Density: theory against experiment

TiBr4 (P21/c)
- calculated, r2SCAN+rVV10: 3.59 g/cm³
- measured: 3.33 g/cm³ (monoclinic)

LiGaGe (P63mc)
- calculated, PBEsol: 4.804 g/cm³
- calculated, r2SCAN+rVV10: 4.9 g/cm³
- calculated, PBE: 4.67 g/cm³
- calculated, r2SCAN: 4.85 g/cm³
- measured: 4.84 g/cm³ (hexagonal, from lattice constants)

Ag4P2S7 (C2/c)
- calculated, r2SCAN: 4.28 g/cm³
- calculated, r2SCAN+rVV10: 4.43 g/cm³
- calculated, HSE06: 4.14 g/cm³
- measured: 4.36 g/cm³ (monoclinic, X-ray density, X-ray diffraction)

rucklidgeite (PbBi2Te4)
- calculated, vdW-DF3-opt2: 7.83 g/cm³
- calculated, PBE: 7.49 g/cm³
- calculated, vdW-DF-cx: 7.99 g/cm³
- calculated, optB86b-vdW: 7.85 g/cm³
- calculated, rev-vdW-DF2: 7.768 g/cm³
- calculated, r2SCAN+rVV10: 7.78 g/cm³
- measured: 7.92 g/cm³ (trigonal)
- measured: 7.93 g/cm³ (trigonal, X-ray density)

m-GaTe
- calculated, PBE: 4.73 g/cm³
- calculated, HSE06+D3: 5.74 g/cm³
- calculated, vdW-DF3-opt2: 5.4 g/cm³
- calculated, r2SCAN+D3(BJ): 5.374 g/cm³
- calculated, HSE06: 4.89 g/cm³
- calculated, PBE+D3(BJ): 5.549 g/cm³
- calculated, r2SCAN+rVV10: 5.38 g/cm³
- calculated, r2SCAN: 5.1 g/cm³
- measured: 5.44 g/cm³ (monoclinic)

CrB-type ScSi
- calculated, derived from the RPA on the volume (on r2SCAN's orbitals): 3.37 g/cm³
- calculated, r2SCAN+rVV10: 3.37 g/cm³
- calculated, revTPSS: 3.41 g/cm³
- calculated, PBE: 3.34 g/cm³
- calculated, r2SCAN: 3.35 g/cm³
- calculated, PBEsol: 3.439 g/cm³
- measured: 3.36 g/cm³ (CrB type)
- measured: 3.363 g/cm³ (X-ray)

InBr2 (Pnna)
- calculated, HSE06+D3: 4.27 g/cm³
- calculated, r2SCANh: 4.17 g/cm³
- calculated, r2SCAN+rVV10: 4.4 g/cm³
- calculated, HSE06: 3.938 g/cm³
- measured: 4.22 g/cm³

orthoferrite SmFeO3
- calculated, HSE06: 7.27 g/cm³
- calculated, r2SCAN+rVV10: 7.32 g/cm³
- calculated, r2SCAN+U: 7.22 g/cm³
- calculated, r2SCAN: 7.26 g/cm³
- measured: 7.257 g/cm³ (perovskite, from unit-cell volume)
- measured: 7.26 g/cm³ (orthorhombic)
- measured: 7.239 g/cm³ (single crystal, X-ray density, X-ray diffraction)

cubic SiP2O7 (Pa-3)
- calculated, r2SCAN: 2.99 g/cm³
- measured: 3.232 g/cm³ (cubic high-temperature form, X-ray density, X-ray powder diffraction)

K2Sn2O3 (R-3m)
- calculated, HSE06+D3: 4.27 g/cm³
- calculated, LDA: 4.337 g/cm³
- measured: 3.98 g/cm³ (rhombohedral)

α-K2Hg3Sn2S8
- calculated, r2SCAN+rVV10: 4.8 g/cm³
- measured: 4.816 g/cm³ (α, orthorhombic, X-ray density)

Hg2GeSe4 (I-4)
- calculated, r2SCAN: 6.89 g/cm³
- calculated, HSEsol: 7.2 g/cm³
- calculated, LDA: 7.47 g/cm³
- calculated, HSE06+D3: 7.36 g/cm³
- calculated, r2SCAN+rVV10: 7.09 g/cm³
- calculated, r2SCANh: 6.92 g/cm³
- measured: 7.223 g/cm³ (low-temperature tetragonal, 298 K, calculated from lattice parameters, X-ray)
- measured: 7.241 g/cm³ (low-temperature tetragonal, 150 K, calculated from lattice parameters, X-ray)
- measured: 7.09 g/cm³ (tetragonal, low-temperature modification, direct experimental density, not X-ray)
- measured: 7.179 g/cm³ (tetragonal, low-temperature modification, calculated from X-ray cell)